At the r²SCAN+rVV10 level, the 151Eu Mössbauer resonance in C7H17EuO11 (space group P-1) shows an isomer shift against EuF3 (Eu) of 0.8 mm/s.
According to r2SCAN, VZn13 (space group C2/m) has a mean Bader charge (V) of 0.75 e and a mean Bader charge (Zn) of -0.06 e.
According to r2SCAN, Mg5CrSe6 (space group C2/m) has a net moment of 0.0 μB per atom.
At the r2SCAN level, Lu6Mn23 (space group Fm-3m) shows a volume of 17 Å³ per atom.
At the r²SCAN+rVV10 level, La3GaI3 (space group I4_132) shows a field gradient Vzz (La) of 6.84 ×10²¹ V/m², a field gradient's asymmetry (La) of 0.45, a quadrupole coupling size (La) of 34.1 MHz, a highest NQR line (La) of 7.15 MHz, a field gradient Vzz (Ga) of 0.30 ×10²¹ V/m² and a field gradient's asymmetry (Ga) of 0.00.
At the r²SCAN+U level, SrGaUO5 (space group C2/c) shows a sizes of spin moments (with spin-orbit coupling, U) of 0.83 μB.
According to r2SCAN, CoNi2Pt (space group I-4m2) has a site moments (Co) of 2.07 μB and a site moments (Pt) of 0.40 μB.
At the r2SCAN level, Y3Pd4In4 (space group Immm) shows a field gradient Vzz (In) of -9.62 ×10²¹ V/m², a field gradient's asymmetry (In) of 0.26, a quadrupole coupling size (In) of 180 MHz and a highest NQR line (In) of 29.8 MHz.